rev-vdW-DF2 gives F_S–V_S complex with both defects in the same S plane of free-standing monolayer 2H-WS2 (remark: such values missed their lab check) a transition level ε(1+/0) measured from the VBM of 0.71 eV, a transition level ε(1+/0) measured down from the CBM of 1.16 eV, an absolute (+1/0) transition level (vacuum level = 0) of -5.22 eV, a transition level ε(0/1−) measured from the VBM of 1.57 eV, a transition level ε(0/1−) measured down from the CBM of 0.30 eV and an absolute (0/-1) transition level (vacuum level = 0) of -4.36 eV. RPBE on r²SCAN geometries predicts that vacancy-assisted zinc migration in trigonal niobium subnitride [P-31m] (substitutional on the Nb site, paired with a Nb vacancy, chemical potentials limited by the elemental phases or spontaneous vacancy formation, competing compounds neglected) (remark: the same calculation in r2SCAN missed its lab check; diffusion in real samples may be far faster) has a Nb-rich activation energy for diffusion via equilibrium vacancies of 5.43 eV and a N-rich activation energy for diffusion via equilibrium vacancies of 4.21 eV.